Simulation summary

Tl(0001) on Y2SiO5(001)
functional: r²SCAN+rVV10
equilibrium interfacial distance d0: 2.54 Å

tetragonal Na2HgO2(001)/hexagonal ZnO(10-10)
functional: r²SCAN+rVV10
interfacial work of separation: 0.886 J/m2
closest atomic contact across the interface: 2.06 Å
interfacial dipole: -2.44 eV

C2 Ni5Ge3(100) on Fm-3m YSe(100)
functional: r²SCAN+rVV10
interfacial work of separation: 2.15 J/m2
closest atomic contact across the interface: 2.39 Å
contact potential difference Φ(Ni5Ge3) − Φ(YSe): 2.12 eV

Rh(111) on HfSiO4(101)
functional: r²SCAN+rVV10
equilibrium interfacial distance d0: 2.24 Å

orthorhombic PbCl2(100)/cubic Ge(100) stack
functional: r²SCAN+rVV10 with HSE06 band edges
valence band offset of PbCl2 with respect to Ge: -2.85 eV
conduction band offset of PbCl2 with respect to Ge: 0.741 eV

Pm-3m SrZrO3(110) on P42/mnm TiO2(110), fit 2
functional: r²SCAN+rVV10
interfacial work of separation: 1.33 J/m2
closest atomic contact across the interface: 1.81 Å
interfacial dipole: -1.70 eV

body-centered cubic Ta(110)/cubic SrTiO3(100) interface
functional: r²SCAN+rVV10 with HSE06 band edges
remark: this method failed a lab check: a barrier's change between two metals on one substrate
Schottky barrier Φn: 0.175 eV
Schottky barrier Φp: 3.16 eV

tetragonal ZnGeP2(110)/cubic GaSb(110)
functional: r²SCAN+rVV10
interfacial work of separation: 0.903 J/m2
closest atomic contact across the interface: 2.42 Å
interfacial dipole: 0.476 eV

cubic InAs(110)/cubic SiGe(110)
functional: r²SCAN+rVV10
interfacial work of separation: 1.45 J/m2
closest atomic contact across the interface: 2.39 Å
interfacial dipole: -0.572 eV

body-centered cubic Li(100)/orthorhombic Mo2C(111)
functional: r²SCAN+rVV10
interfacial work of separation: 2.44 J/m2
closest atomic contact across the interface: 2.03 Å
contact potential difference Φ(Li) − Φ(Mo2C): -1.11 eV

orthorhombic PrScO3(100)/cubic SrTiO3(110)
functional: r²SCAN+rVV10
interfacial work of separation: 2.95 J/m2
closest atomic contact across the interface: 1.98 Å
interfacial dipole: -0.345 eV

full-Heusler Co2FeSi(110)/bixbyite-type Pr2O3(110) interface
functional: r²SCAN+rVV10 with HSE06 band edges
remark: this method failed a lab check: a barrier's change between two metals on one substrate; 4f levels left out
Schottky barrier Φn: 2.10 eV
Schottky barrier Φp: 2.95 eV

RhSi on InP(001)
functional: r²SCAN with HSE06 band edges
remark: this method failed a lab check: a barrier's change between two contacts on one III–V crystal; this method failed a lab check: a barrier's change between two nitrides or other such compounds on Si or Ge
Schottky barrier Φn: 0.356 eV
Schottky barrier Φp: 0.980 eV

tetragonal SmSF(001)/cubic CaS(100) stack
functional: r²SCAN+rVV10 with HSE06 band edges
remark: 4f levels left out
valence band offset of SmSF with respect to CaS: 0.247 eV
conduction band offset of SmSF with respect to CaS: -1.11 eV

monoclinic Ta2Se3(10-1)/fcc Co(110)
functional: r²SCAN+rVV10
interfacial work of separation: 1.55 J/m2
closest atomic contact across the interface: 2.34 Å
contact potential difference Φ(Ta2Se3) − Φ(Co): -0.00454 eV

tetragonal NaMgAs(001)/cubic ZnSe(110)
functional: r²SCAN+rVV10
interfacial work of separation: 0.236 J/m2
closest atomic contact across the interface: 2.91 Å
interfacial dipole: -0.650 eV